First-principles data

formula  symmetry  method  energy of formation [eV per atom]
Li-Ta-Pt compound LiTaPt$_2$  P4/mmm, tetragonal  TM  -0.57